| formula | case | theory | remark | result |
|---|---|---|---|---|
| silicon nitride wet-etch step in which aqueous HF with H3PO4 breaks the Si-N bond of the model cluster Si(NHSiH3)(NH2)2-NH2 | explicit solvation by 3 extra waters, 1 molar etchant in preassociated form, associative channel | ωB97M-V/SMD//B3LYP-D4 | this method missed its lab check | ΔG‡ of TS4 measured from the separated reactants at 25 °C (Si–O scission and H transfer) -29.1 kJ mol⁻¹; ΔG(INT4) vs. separated reactants (adduct, 25 °C) -88.1 kJ mol⁻¹; Gibbs free energy of the fifth transition state (Si–N bond cleavage) relative to the separated reactants at 25 °C -54.7 kJ mol⁻¹; product-complex free energy at 25 °C, referenced to the free reactants -127.8 kJ mol⁻¹ |
| wet-chemical scission of the germanium silicate model compound GeF3–OSi(OH)3 at its Ge–O linkage by HF combined with H3O⁺ in aqueous medium | explicit solvation by 3 extra waters, 1 molar etchant in preassociated form, associative channel | r2SCAN-D4/SMD//B3LYP-D4 | this method missed its lab check; in ωB97M-V/SMD it lies below a neighboring minimum, so is no barrier from that side | G(TS4) − G(separated reactants) for H transfer at 25 °C -28.6 kJ mol⁻¹ |
| the aqueous cleavage of the Si-N bond of SiF3-N(SiH3)2 (a cluster model of silicon nitride) by HF | 4 further explicit waters, etchant at 1 mol/L, associative path | PBE0-D3(BJ)/SMD//B3LYP-D4 | this method missed its lab check | ΔG‡ of TS4 (Si–N bond scission) measured from the separated reactants at 25 °C -9.8 kJ mol⁻¹; product-complex free energy at 25 °C, referenced to the free reactants -22.5 kJ mol⁻¹ |
| the aqueous cleavage of the Si-N bond of Si(NH2)(OH)2-N(SiH3)2 (a cluster model of silicon nitride) by H2F3⁻ | 3 further explicit waters, etchant at 1 mol/L, associative path | PBE0-D3(BJ)/SMD//B3LYP-D4 | this method missed its lab check; in ωB97M-V/SMD it lies below a neighboring minimum, so is no barrier from that side | ΔG‡ of TS4 (Si–N bond scission) measured from the separated reactants at 25 °C -22.7 kJ mol⁻¹ |
| aqueous SiF3-OSi(OH)3 + H3PO4 reaction (Si–O cleavage, SiO2 cluster model) | 4 additional explicit water molecules, 1 M etchant, associative mechanism | ωB97M-V/C-PCM//B3LYP-D4 | this method missed its lab check; in ωB97M-V/SMD it lies below a neighboring minimum, so is no barrier from that side | G(TS4) − G(separated reactants) for H transfer at 25 °C 44.6 kJ mol⁻¹ |
| aqueous Si–N cleavage of the Si(NH2)F2-NHSiH3 cluster model of SiN_x with water as the reactant and NH3 as the promoter | 3 additional explicit water molecules, 1 M etchant, associative mechanism | r2SCAN-D4/SMD//B3LYP-D4 | this method missed its lab check; in ωB97M-V/SMD it lies below a neighboring minimum, so is no barrier from that side | G(TS4) − G(separated reactants) for H transfer at 25 °C -17.4 kJ mol⁻¹; Gibbs energy of the hydrogen-transfer transition state TS5 referenced to infinitely separated reactants at 25 °C -22.7 kJ mol⁻¹ |
| acid hydrolysis of the Si–N bond in the silicon nitride cluster model SiF3-N(SiH3)2 by H3O⁺ in aqueous solution | 2 additional explicit water molecules, 1 M etchant, associative mechanism | LC-ωPBE-D3(BJ)/SMD//B3LYP-D4 | this method missed its lab check | ΔG‡ of TS4 (Si–N bond scission) measured from the separated reactants at 25 °C 44.9 kJ mol⁻¹; product-complex free energy at 25 °C, referenced to the free reactants -6.9 kJ mol⁻¹ |
| the aqueous cleavage of the Si-N bond of SiF3-N(CH3)SiH3 (a cluster model of SiCN) by F⁻ | 3 further explicit waters, etchant at 1 mol/L, associative path | ωB97M-V/SMD//B3LYP-D4 | this method missed its lab check | ΔG‡ of TS4 (Si–N bond scission) measured from the separated reactants at 25 °C -37.3 kJ mol⁻¹; product-complex free energy at 25 °C, referenced to the free reactants -54.1 kJ mol⁻¹ |
| H3PO4-mediated Si–N bond hydrolysis in SiF3–N(CH3)2 (SiCN cluster model) in water | 3 additional explicit water molecules, 1 M etchant, associative mechanism | PBE0-D3(BJ)/SMD//B3LYP-D4 | this method missed its lab check; no saddle was found, so a constrained structure stands in for it | ΔG‡ of TS4 (Si–N bond scission) measured from the separated reactants at 25 °C -4.8 kJ mol⁻¹ |
| silicon nitride wet-etch step in which aqueous HF with H3PO4 breaks the Si-N bond of the model cluster Si(NHSiH3)2F-NHSiH3 | explicit solvation by 3 extra waters, 1 molar etchant in preassociated form, associative channel | PBE0-D3(BJ)/SMD//B3LYP-D4 | this method missed its lab check; in ωB97M-V/SMD it lies below a neighboring minimum, so is no barrier from that side | ΔG‡ of TS4 measured from the separated reactants at 25 °C (step with 2 H transfers) -12.8 kJ mol⁻¹ |
| Si-Si bond cleavage in SiF3-SiH3 (a cluster model of silicon) by NH2O⁻ in aqueous solution | 3 additional explicit water molecules, 1 M etchant, associative mechanism | LC-ωPBE-D3(BJ)/SMD//B3LYP-D4 | this method missed its lab check | G(TS4) − G(separated reactants) for Si–O bond formation at 25 °C -47.0 kJ mol⁻¹; ΔG(INT4) vs. separated reactants (adduct, 25 °C) -61.3 kJ mol⁻¹; Gibbs energy of the fifth transition state relative to the separated reactants (Si-Si breaks, 25 °C) -23.1 kJ/mol; Gibbs energy of the fifth intermediate relative to the separated reactants (with the bond broken and a new group on the center, 25 °C) -44.2 kJ/mol; Gibbs free energy of TS6 relative to the free reactants at 25 °C (H transfer) -45.8 kJ mol⁻¹; product-complex free energy at 25 °C, referenced to the free reactants -165.4 kJ mol⁻¹ |
| hydrolysis of the Si–O bond in the SiO2 cluster model SiF3-OSiH3 by H2O in aqueous solution | model with 2 extra explicit waters, reacting associatively in pure water | PBE0-D3(BJ)/SMD//B3LYP-D4 | this method missed its lab check | ΔG‡ of TS4 (Si–O bond scission) measured from the separated reactants at 25 °C 35.0 kJ mol⁻¹; product-complex free energy at 25 °C, referenced to the free reactants 24.8 kJ mol⁻¹ |